HSE06 on r2SCAN geometries gives the F-43m phase of AlSb with C-for-Sb substitution at 6.25% of the Sb positions (doping level 1.1×10²¹ cm⁻³) (periodically repeated neutral impurity, at the pure host's r2SCAN+rVV10 lattice constants, SOC not included) (remark: not checked against measurements) a folding-corrected band slope dE/dk at the Fermi surface relative to the undoped band's of 1, an unfolded spectral weight at the Fermi level of 79 %, a C band character at EF of 0.6 % and a band weight on replaced host atom (undoped, at FS) of 5.4 %.
r2SCAN+rVV10 gives the polar Pca2₁ phase of ZrO₂ with 3.12 cat.% Sc and 3.12 cat.% V (zero external stress, single Zr₃₀ScVO₆₄ SQS cell, concerted ferroelectric switching via tetragonal geometry) (remark: not checked against measurements) an energy offset of the reversed-polarization state from the starting state, without dopant migration of -0.9 meV per formula unit and a spontaneous polarization Ps (half the switched charge along c) of 48.9 μC/cm².
DD-RSH-CAM + a hydrogenic model with r2SCAN's band mass predicts that the B(Cd) defect in cadmium telluride (CdTe) (remark: spin-orbit coupling matters here, and is left out; this method missed its lab check) has a (0/+) thermodynamic transition level above the valence band edge of 1.95 eV and a (0/+) thermodynamic transition level below the conduction band edge of 0.01 eV.
r2SCAN+rVV10 predicts that a single In adatom at a B step (with a triangular microfacet) of Ir(111) (remark: this method missed its lab check on metal adatoms; the program warned about an electronic state) has an E_ads(step foot) relative to the gas-phase atom (negative = exothermic) of -4.554 eV.
DD-PBE0 on HSE06 geometries predicts that the Al(Zr)-N(O) complex in ordered Hf₀.₅Zr₀.₅O₂ [Pc] (polar orthorhombic phase, Hf and Zr in alternate (001) planes, charge +3, spin 1/2, on the O site with 1 Hf and 2 Zr at a mean 2.11 Å, about C1 symmetry, nucleus: O with 1 Al at 1.90 Å, 1 Zr at 2.16 Å and 2 Hf at 2.22 to 2.27 Å, 2.59 Å from the atom with the most spin) has a ¹⁷O hyperfine coupling (Axx + Ayy + Azz)/3 of -0.58 MHz, an anisotropic ¹⁷O hyperfine coupling constant b (A∥ = a + 2b) of -2.12 MHz, a ¹⁷O quadrupole coupling constant of -2.04 MHz and a net spin within the atom's Voronoi cell of 0.011 electrons.
rev-vdW-DF2 predicts that the band of the symmetric Rh-C stretch of C bonded to O and three Rh (mixed with the skeletal bend at Rh bonded to C and 9 Rh; motion of the slab's own bonds; one mode per cell) at the reacting site after the step CoCp(CO)2 → Co(C5H5)(CO)* + CO* on pristine Rh(111) (cell area 1.0 nm²) (remark: the product may have lower forms) has an average length of the bonds undergoing the stretching vibration of 2.073 Å.
DFT-LDA gives polar orthorhombic Hf₀.₅Zr₀.₅O₂ (space group 29) with cation-site Sr at 3.12% and compensating O vacancies on 1.56% of the O sublattice (uniform cation-plane-crossing switching path through Pbcm (oxygen crosses), (001) film, ε_biax = 0%, one quasirandom Zr₁₆Hf₁₅SrO₆₃ cell) (remark: not checked against measurements) a polarization reversal barrier of 147.1 meV per formula unit, an energy offset of the reversed-polarization state from the starting state, without dopant migration of 0.5 meV per formula unit and a spontaneous polarization Ps (half the switched charge along c) of 65.0 μC/cm².
PBEsol ΔSCF on r2SCAN+rVV10 geometries gives a Hf atom (in Cl2HHfO; bonded to O and 2 Cl, and to 3 O of the surface) of the adsorbed product of the step O-HfCl3* + H2O → O-HfCl2(OH)* + HCl (earlier: HfCl4 binds at O-H and loses Cl as HCl) on amorphous InGaZnO₄ bearing 6.9 OH groups per square nanometer (θ = 0.86 nm⁻²) (remark: not checked against measurements; one small patch, and a learned potential made the glass; the surface is metastable, as it has a lower form; the product may have lower forms; less sure for a transition metal in a compound) a Hf 4f7/2 core-level shift with respect to Hf bound to 4 Cl atoms in gaseous HfCl₄ of -3.17 eV.
r²SCAN predicts that cadmium sulfide (CdS) [F-43m] (sheared along [11-2] on (111), cell otherwise free to relax) has a shear-induced dilatation at 42% shear strain of -7.8 %, a shear-induced dilatation at 43.5% shear strain of -8.3 %, a shear-induced dilatation at 45.5% shear strain of -9.1 % and a shear-induced dilatation at 49% shear strain of -10.6 %.
optB88-vdW//rev-vdW-DF2 gives the reaction CH3CH2I* → C2H5* + I* on Ru(0001) precovered with 4.9 C2H5 per nm² (1.02 nm² cell) (remark: the same calculation in rev-vdW-DF2 missed its lab check on clean surfaces' barriers; the layer has a lower arrangement that the search missed; the program warned about an electronic state; the search may have missed a lower arrangement of the layer; any barrier to entering the layer is left out) a TS energy vs. gas-phase reactant of -0.53 eV.
r²SCAN predicts that sphalerite-type AlN with Mg and Hf occupying 25% and 25% of the cation sublattice, respectively (zero stress, one Al₂₄Mg₁₂Hf₁₂N₄₈ special quasirandom structure (SQS)) (remark: not checked against measurements) has a relative energy (wurtzite phase = 0) of -25.8 meV per formula unit.
r2SCAN on r2SCAN+rVV10 geometries predicts that the reaction Si-CH3 + HBr → Si-Br + CH4 of one molecule with one Si-CH3 bond in carbon-doped oxide (SiCOH) with one CH3 per Si (amorphous Si₂₂C₂₂O₃₃H₆₆ model) (one bond selected for low ETS, r = 1.84 Å, θ(Si–C–X) = 111°/111°/112°, nearest neighbors of attacked Si: 3 O and 1 C, of leaving C: 3 H and 1 Si) (remark: barely checked against measurements; the glass is a bond-switching model; probably about 0.2 eV too low, to judge by coupled cluster on molecules) has a ΔE‡ (relative to the separated gas molecule and glass) of 1.28 eV and a barrier to reaction from the molecule's energetically most favourable state beside the bond of 1.51 eV.
PBEsol on r2SCAN+rVV10 geometries gives a shorted capacitor of polar (Pca21) Hf0.5Zr0.5O2 (111) between Pt(111) electrodes (6 cation planes thick, ordered alloy, fcc Pt strained to fit the film, abrupt single-domain model, polarization counted from cubic fluorite, with 1/2 O removed for each outermost cation at its top interface, polarized away from the top interface) (remark: not checked against measurements; an electrode reconstructed in the reference capacitor; includes any change in the interface's reconstruction) an uncorrected energy cost of removing oxygen from the stoichiometric interface, with O₂ at 0 K as reference of 2.35 eV per O removed.
optB88-vdW//rev-vdW-DF2 predicts that the dissociation of adsorbed SiH₂I₂ into adsorbed SiHI₂ and H on CH₂CHCH₂-precovered Co/Si-terminated CoSi(100) (3.4 CH₂CHCH₂/nm²) (surface cell area 1.17 nm²) (remark: the same calculation in rev-vdW-DF2 missed its lab check on clean surfaces' barriers; the layer rearranges into a higher form than its reference, and a lower one may exist; it may split as it lands) has an activation energy from the adsorbed reactant of 0.02 eV.
PBEsol ΔSCF on r2SCAN+rVV10 geometries gives an O atom (in ClOS; bonded to S, and to Zr of the surface) of reacted SOCl2 (split into ClOS (on O and Zr) and Cl (on Zr)) on bare monoclinic ZrO2(-111) (coverage 0.75 per nm²) (remark: its lab check passed, but had no case like this; other products may be lower) an O 1s BE (vs. E_vac of the adsorbate-free surface, one-point calibration to experiment) of 537.58 eV and an O 1s binding energy shift relative to the substrate peak of 2.24 eV.
r2SCAN on HSE06 geometries predicts that the Nb(Si) defect in zinc-blende Si₀.₅Ge₀.₅ (an ordered alloy, charge 0, spin 1/2, about D2d symmetry, nucleus: Si with 4 Ge at 2.39 to 2.40 Å, 7.85 Å from the atom with the most spin, mean of 8 alike) has a net spin within the atom's Voronoi cell of 0.001 electrons.
r2SCAN+rVV10//rev-vdW-DF2 predicts that the reaction Cu(Me-amd)* → Cu* + Me-amd* on Al-terminated θ-CuAl2(001) precovered with 2.7 CH3CH(CH2)CH3 per nm² (1.46 nm² cell, Me-amd: N,N'-dimethylacetamidinate) (remark: the same calculation in rev-vdW-DF2 missed its lab check on clean surfaces' barriers; the saddle has no imaginary mode on a rigid slab; the surface itself rearranges; the search may have missed a lower arrangement of the layer; the clean surface was searched harder than the layer) has a ΔETS relative to the clean surface (gas-phase reference for both) of -0.44 eV.
r2SCAN+rVV10 gives a SnS-type SnGeSeTe monolayer in which Ge and Se sit on the upper side and Sn and Te on the lower side (second-lowest form kept from a search in a 2×2 cell, on the polar form's lattice, space group Cm) (remark: not checked against measurements; only roughly relaxed, and may have returned to the polar or another known form) a size of the electrostatic potential jump across it of 0.39 V and a thickness from atomic positions (z_max − z_min) of 2.91 Å.
rev-vdW-DF2 gives an ordered monolayer of the sulfonic acid C6H6O3S (R-SO3H → RSO3* + H*, R = phenyl, H* on a surface anion) on bare RuO2(110) (2.55 molecules per nm², 1 per cell) (remark: not checked against measurements; r2SCAN+rVV10's magnetism here may be an artefact; without spin, though the layer may be magnetic) an energy of reaction per attached molecule starting from the unfunctionalised substrate and the gas (negative if downhill) of -3.34 eV and a SAM formation energy per area vs the unfunctionalized surface and gas-phase precursor (favorable when negative) of -8.5 eV/nm².
LDA on r2SCAN+rVV10 geometries predicts that a free-standing (101) film of 6 cation layers cut from tetragonal (P42/nmc) HfO2 (indexed on a 3.6 × 3.6 × 5.2 Å cell, bare, doped with 2 Lu for Hf and 1 O vacancy per 45 Å² cell, dopants in the middle layers) (remark: not checked against measurements; includes the doped film's leaving its phase) has an E_sol(Lu), bixbyite Lu₂O₃ consumed, monoclinic HfO₂ released of -0.442 eV per Lu and an absolute change on doping in the vacuum-level difference between the two faces of 0.94 eV.
RPBE//r2SCAN+rVV10 predicts that the etch step (*N)(*O)2Si(NH2) + HCl(g) → (*N)(*O)2SiCl + NH3(g) (HCl replacing NH2) on amorphous Si2N2O with 1.7 NH2, 3.4 OH and 3.4 NH per nm² (at the Si that starts bonded to O at 1.63, O at 1.64, N at 1.71 and N at 1.72 Å, whose 1.71 Å bond breaks, 1.18 nm² cell) (remark: r2SCAN+rVV10 missed its lab check on barriers; a higher saddle may lie on the way; a proton is already shared or passed in the adsorbed state; its edge-sharing tetrahedra may be unusually reactive; one patch of a glass that a learned potential made; one site of one small amorphous model; the saddle covers only a later part of the step; the surface is metastable, as it has a lower form) has an activation barrier relative to the adsorbed reactants of 0.75 eV.
r2SCAN+rVV10 predicts that one Co adatom on the Pt(111) surface biaxially compressed by 1.5% has an adatom–Pt bond length (shortest) at the most stable site of 2.42 Å, an adatom height at the lowest-energy site, relative to the outermost atom of the clean surface of 1.88 Å, a Bader charge in the ground-state adsorption site of 0.66 e, a size of the adatom's Hirshfeld spin moment at its lowest-energy binding site of 2.45 μ_B and an energy of the hcp hollow relative to the fcc hollow of 0.002 eV.
r²SCAN predicts that the Tc(Si) defect in silicon (Si) (spin magnetic moments of 1 and 0 μB in charge states 0 and -1, respectively) (remark: such energies were too low in their lab check) has an Eem^vert (e⁻ capture, initial q = 0) of 0.52 eV, a vertical photoionisation energy for electron release from charge state -1 of 0.63 eV, a photon energy of vertical emission on hole capture at charge -1, if radiative of 0.14 eV and an E_opt (vertical), hole photoionization to the valence band from charge 0 of 0.25 eV.
GGA-PBEsol predicts that the band of the O-H stretch of OH bonded to two Hf (one mode per cell) at the reacting site after the step O-H* + O-MoO2Cl* → (O)2MoO2* + HCl (earlier: MoO2Cl2 binds at O-H and loses Cl as HCl) on hydroxylated monoclinic HfO₂(-111) with terminal and bridging OH densities of 2.3 and 2.3 nm⁻² respectively (cell area 1.3 nm²) (remark: not checked against measurements; other bonds also changed, which the equation doesn't show; the product may have lower forms) has an out-of-plane IR intensity per cell of 34 km/mol.